SevenNet-0 (machine-learned potential) gives a neutral H interstitial defect in UCaLiF8 (space group I-4, No. 82) (33-atom supercell, elemental reference states) a defect formation energy of -0.12 eV.
PBEsol predicts that the neutral V$_{\mathrm{Ga}}$ defect (site 2 of 3) in La-Cu-Ga-Al compound La$_2$Cu$_3$Ga$_4$Al (space group P$\bar{4}$m2, #115) (30-atom simulation cell, with respect to the elemental phases) has a defect formation energy of 2.11 eV.
PBEsol gives the neutral V$_{\mathrm{Ga}}$ defect in Hf-Zn-Ga compound HfZnGa$_2$ (space group P4/mmm, #123) (32-atom simulation cell, with respect to the elemental phases) a defect formation energy of 1.27 eV.
HSE06 gives a neutral Sb vacancy (site 2 of 2) in Sc4AsSb2Bi (space group P2/m) (32-atom cell, from the pure elements) (remark: doubtful: it includes the strain energy of another functional's geometry) a defect formation energy of 3.13 eV.